Calculated properties

r2SCAN ΔSCF on r2SCAN+rVV10 geometries predicts that a surface Mo atom (bonded to 10 Mo, and to S of the adsorbate; level with the adsorbate-free surface's top heavy atom; one of 2 alike) beside reacted MeSH (split into CH3S (on Mo) and H (on Mo)) on bare (110)-oriented molybdenum surface (coverage 0.89 per nm²) (remark: its lab check passed, but had no case like this; other products may be lower) has a binding energy of the Mo 3d5/2 photoemission line (zero at the Fermi level, calibrated using one measured line) of 227.72 eV, a Mo 3d5/2 core-level shift with respect to the substrate line of -0.17 eV, an initial-state term of ΔE$_B$(Mo 3d5/2) relative to the substrate line of -0.06 eV and a final-state term of ΔE$_B$(Mo 3d5/2) relative to the substrate peak of -0.11 eV.